optB88-vdW//r²SCAN+rVV10 run on W(110)-(2×1)-O (0.5 ML, threefold hollow sites), reaction MoOCl4 → MoOCl3* + Cl*, cell footprint 1.13 nm² (remark: r2SCAN+rVV10 missed its lab check on barriers; a structure isn't fully relaxed) finished: transition-state level, with the zero of energy at the separated reactants = -2.36 eV
transition-state theory on r²SCAN+rVV10 run on bare Ru(0001), reaction C7H18NSi* + H2 → SiMe3(NEt2) + H* at a full inhibitor layer of (diethylamino)trimethylsilane (bound by SiMe3(NEt2) → SiC7H18N* + ½ H2; 1.9 per nm²), 1.57 nm² cell, gas at 10 Pa (remark: this method missed its lab check on layers' densities and losses; the saddle covers only part of the step) finished: decadic logarithm of the reverse reaction rate constant, k in s⁻¹, at 250 °C = 9.4, log10 of the reactive uptake coefficient at 250 °C = -1.6
optB88-vdW//r²SCAN+rVV10 run on amorphous HfO₂ surface with an OH density of 6.7 nm⁻², reaction Ge2H6 → GeH3* + GeH3*, cell footprint 1.19 nm² (remark: r2SCAN+rVV10 missed its lab check on barriers; a lower path may exist; one patch of a glass that a learned potential made) finished: ETS − EIS, with the adsorbed state as initial state (IS) = 1.06 eV, transition-state level, with the zero of energy at the separated reactants = 0.37 eV
transition-state theory on ωB97M-V//r²SCAN+rVV10 run on α-cristobalite SiO2(101) with 4.9 OCH3 per nm², reaction C-H* + RuO4 → C-(RuO4·H)*, 1.63 nm² cell, gas at 10 Pa (remark: r2SCAN+rVV10 missed its lab check on sticking probabilities; its electronic state is in doubt) finished: Arrhenius activation energy of the surface reaction starting from the adsorbed state at 250 °C = 0.88 eV, log10 of the surface reaction rate constant relative to the adsorbed state, k in s⁻¹, T = 250 °C = 2.6, decadic logarithm of the reverse reaction rate constant, k in s⁻¹, at 250 °C = -18.8, log10 of the reactive uptake coefficient at 250 °C = -9.3
transition-state theory on HSE06-D3(BJ)//r²SCAN+rVV10 run on amorphous Al₂O₃ surface with an OH density of 7.2 nm⁻², MoCl5 adsorbed on a full inhibitor layer of octylphosphonic acid (bound by OctPO3H2 → OctPO3H2*; 4.5 per nm²), cell footprint 1.11 nm² (remark: not checked against measurements; one patch of a glass that a learned potential made; the reference layer relaxed to a lower form; the slab has a lower form; with estimated vibrations) finished: decadic logarithm of the molecular desorption rate constant in s⁻¹ at 250 °C = 13.0
transition-state theory on rev-vdW-DF2//r²SCAN+rVV10 run on bare TiN(100) surface, reaction [C6H6N]* + RuCpEt(CO)2 → Et* + [C6H6N]Ru(C5H5)(CO)2 (RuCpEt(CO)2 = dicarbonyl(cyclopentadienyl)(ethyl)ruthenium) at a full inhibitor layer of aniline (bound by aniline → C6H6N* + ½ H2; 4.5 per nm²), A = 1.78 nm², P = 10 Pa (remark: not checked against measurements; from a constrained structure, not a true saddle; with estimated vibrations) finished: log10 of the surface reaction rate constant relative to the adsorbed state, k in s⁻¹, T = 250 °C = -49.3
r²SCAN+rVV10 run on Cu(100) bearing 0.5 ML of fourfold-hollow Cl in a centred (2×2) arrangement, MoO2Cl2 adsorbed, cell footprint 1.01 nm² finished: closest Mo···Cl contact, Mo of the molecule to Cl of the surface = 3.42 Å, total Bader charge of the adsorbed molecule = -0.01 e
HSE06-D3(BJ)//r²SCAN+rVV10 run on Si₀.₅Ge₀.₅(100) with Si-OH and Ge-H on every dimer, zigzagging between the two sides of the row, reaction O-[C3H9Si]* + HfCl4 → O-HfCl3* + [C3H9Si]Cl at a full inhibitor layer of (dimethylamino)trimethylsilane (bound by SiMe3(NMe2) + H* → SiC3H9* + C2H7N; 3.3 per nm²), less one molecule per cell,, cell footprint 1.22 nm² (remark: not checked against measurements; one random arrangement of the alloy) finished: transition-state level, with the zero of energy at the separated reactants = 1.01 eV, ETS − EIS, with the adsorbed state as initial state (IS) = 2.28 eV, reaction energy to the adsorbed products, relative to the separated reactants = 0.04 eV, ΔEr for non-interacting reactants going to non-interacting products = -0.12 eV